Ni2AuSn4 (space group R-3m) was studied in r2SCAN, where its modulus of rigidity equals 43 GPa and its Young's modulus (Y) equals 113 GPa.
Within r2SCAN, Na3Ge3SbSi2O14 (space group P321) is found to have a stabilisation energy of the self-trapped hole relative to the delocalised hole of 1.45 eV and a hole polaron level above the VBM of 2.98 eV.
Hf3Pt2CuInSn2 (space group Imm2) was studied in r2SCAN, where its theoretical density equals 11.91 g cm⁻³, its formation energy ΔE_cp relative to the most competing phases equals 18 meV/atom and its cohesive energy equals 5.60 eV atom⁻¹.
orthorhombic Sc₂RuPd (space group Pmma) was studied in r2SCAN, where its enthalpy of formation equals -0.81 eV atom⁻¹.
Within the study of adsorption in HSE06 (starting from r2SCAN's structures), the monoclinic NiPtO₃(001) surface (space group P2₁/c) is found to have a NH₃ adsorption energy (HSE06) of -2.35 eV.
Within r2SCAN, cubic ScHf₇Pt₈Ge₈ (space group F4̄3m) is found to have a theoretical density of 12.31 g cm⁻³, a formation energy ΔE_cp relative to the most competing phases of 14 meV/atom, a cohesive energy of 6.28 eV atom⁻¹ and a Fermi-level density of states of 0.25 per eV per atom.
orthorhombic CsHf₁₂Sb₄Te₄ (space group Cmmm) was studied in r2SCAN+rVV10, where its incompressibility equals 50 GPa.
tetragonal KPd₂InGe (space group P4/nmm) was studied in r2SCAN+rVV10, where its theoretical density equals 6.71 g cm⁻³, its formation energy ΔE_cp relative to the most competing phases equals 76 meV/atom, its cohesive energy equals 3.70 eV atom⁻¹ and its Fermi-level density of states equals 0.48 per eV per atom.
Within r2SCAN, RePtAg (space group R-3m) is found to have an atomic volume of 15.6 A^3/atom.
the cubic PdPtIn₂(331) surface (space group Fm3̄m) was studied in r2SCAN+rVV10, where its WF equals 4.55 eV.
Within the study of doping limits (r2SCAN+rVV10, against HSE06's band edges), Al3Te2S (space group Cm) is found to have a p-type doping limit above the VBM of -0.41 eV.
Within r2SCANh, triclinic TlLa₃Mo₆O₂₄ (space group P1) is found to have an atomic volume of 14.8 A^3/atom.
Within r2SCAN+rVV10, orthorhombic Li₂AgAs (space group Pnma) is found to have a net magnetic moment μ of 0.00 μB per atom.
Within r2SCAN, tetragonal Na₂InAlSe₄ (space group I4̄2m) is found to have an enthalpy of formation of -1.09 eV atom⁻¹.
Within r2SCAN, Nb3Rh (space group P4/mmm) is found to have an enthalpy of formation of -0.22 eV atom⁻¹.
CsRb5Mg5Br2Cl14 (space group Cmc21) was studied in r2SCAN+rVV10, where its net magnetic moment μ equals 0.00 μB per atom.
Within HSE06 with spin-orbit coupling, orthorhombic InAl₂Sb₃ (space group C222) is found to have an E_g,dir − E_g (HSE06+SOC) of 0.00 eV and a decrease in the HSE06 bandgap on including SOC of 0.22 eV.
Within r2SCAN, orthorhombic Pb₃GeO₅ (space group Pmc2₁) is found to have an incompressibility of 41 GPa.
Within r2SCAN, GeIr4Te7 (space group R3) is found to have an enthalpy of formation of -0.31 eV atom⁻¹.
N replacing O (N(O)) in triclinic In₂AsO₄I (space group P1̄) was studied in the study of a defect (r2SCAN+rVV10, against HSE06's band edges), where its defect formation energy at mid-gap under the most favorable growth conditions equals 2.80 eV.
Within r2SCAN+rVV10, the triclinic LiGdHg₆Cd₄Te₄Se₈(21̄0) surface (space group P1) is found to have a surface formation energy of 0.31 J m-2.
trigonal SiC (space group P3̄m1) was studied in r2SCAN, where its incompressibility equals 215 GPa. In experiments on SiC (phase not stated), the bulk modulus is 217 GPa (ceramic, hot-pressed).
the rhombohedral Sc₄Rh₃Sn(0001) surface (space group R3̄m) was studied in RPBE, where its DFT (RPBE) adsorption energy for N* equals -1.62 eV.
tetragonal Ti₅PtZn₂ (space group P4̄m2) was studied in r2SCAN, where its modulus of rigidity equals 65 GPa and its Young's modulus (Y) equals 168 GPa.
Within r2SCAN, the cubic Ca₄Ir₇As₆(111) surface (space group Im3̄m) is found to have a ΔE_ads of undissociated CH₄ at the r²SCAN level of -0.20 eV.
cubic WReO₆ (space group Fm3̄m) was studied in r2SCAN, where its theoretical density equals 7.22 g cm⁻³, its formation energy ΔE_cp relative to the most competing phases equals 23 meV/atom, its cohesive energy equals 6.09 eV atom⁻¹ and its Fermi-level density of states equals 0.16 per eV per atom.
Within r2SCAN, monoclinic TlCrGeSeS₃ (space group P2₁/m) is found to have a theoretical density of 5.17 g cm⁻³, a formation energy ΔE_cp relative to the most competing phases of 80 meV/atom and a cohesive energy of 3.56 eV atom⁻¹.
monoclinic Mg₅MnO₆ (space group C2/m) was studied in r2SCAN+U, where its incompressibility equals 165 GPa.
rhombohedral Ni₂InRhO₆ (space group R3) was studied in r2SCAN, where its net magnetic moment μ equals 0.20 μB per atom.
monoclinic AgCuMgSiTe₄ (space group Pc) was studied in r2SCAN+rVV10, where its enthalpy of formation equals -0.31 eV atom⁻¹.
Within r2SCAN+U, at the ground state's structure, rhombohedral Rb₂Y₃BO₄N₂ (space group R3̄m) is found to have an estimated depth of the Ce³⁺ 5d level below the conduction band edge of 0.55 eV.
The (011) surface of NbO(PO4) (space group P212121) was studied in r2SCAN, where its surface formation energy equals 1.08 J m-2.